Computed values

Ni3Si on GaN(0001)
functional: r²SCAN with HSE06 band edges
remark: this method failed its lab check
Φ$_{Bn}$: 1.39 eV
Φ$_{Bp}$: 1.77 eV

Ti2Pd3 on Ge(110)
functional: r²SCAN with HSE06 band edges
remark: this method failed its lab check
Φ$_{Bn}$: 0.54 eV
Φ$_{Bp}$: 0.11 eV

P63/mcm Sc5Ge3(0001) on F-43m GaAs(111)B
functional: r²SCAN+rVV10 with HSE06 band edges
remark: this method failed a lab check: a barrier's change between two metals on one substrate
Φ$_{Bn}$: 0.53 eV
Φ$_{Bp}$: 0.78 eV

BaMg$_2$As$_2$(0001) contacted by TmAu(111)
functional: r²SCAN+rVV10 with HSE06 band edges
remark: this method failed a lab check: a barrier's change between two metals on one substrate; 4f levels left out
Φ$_{Bn}$: 0.25 eV
Φ$_{Bp}$: 1.33 eV